Calculated properties

| formula | case | method | remark | result |
|---|---|---|---|---|
| an antiparallel bilayer of CdI2-type ZnBr2 on GaSe in AbbA AcB stacking | sites lettered from the bottom, anions in capitals, strained to a common lattice | rev-vdW-DF2 | not checked against measurements; sensitive to the choice of valence shells | E − E(AbbA BaC) 57.44 meV per unit cell; interlayer gap Δz between the interfacial atomic planes 3.849 Å |
| PtSSe (Se-Pt-S from the bottom) on GaS bilayer in AbbA AcB stacking | stacking order: bottom → top, anions: uppercase, in-plane lattices: strained to match | HSE06-D3(BJ) on r²SCAN+rVV10 geometries | not checked against measurements; sensitive to the layer spacing, which this method didn't relax | E − E(AbbA BaC) 107.63 meV per unit cell |
| anti-aligned MgBr2-on-GaSe bilayer in the AbbA AcB registry | stacking order: bottom → top, anions: uppercase, in-plane lattices: strained to match | DFT-LDA | not checked against measurements | E − E(AbbA BaC) 45.00 meV per unit cell; interlayer gap Δz between the interfacial atomic planes 3.801 Å; ΔV (top vacuum − bottom vacuum) 39.2 mV |
| SnSSe (Se-Sn-S from the bottom) on GaSe bilayer in AbbA AcB stacking | stacking order: bottom → top, anions: uppercase, in-plane lattices: strained to match | DFT-LDA | not checked against measurements | E − E(AbbA BaC) 67.01 meV per unit cell; interlayer gap Δz between the interfacial atomic planes 3.762 Å; ΔV (top vacuum − bottom vacuum) -346.0 mV |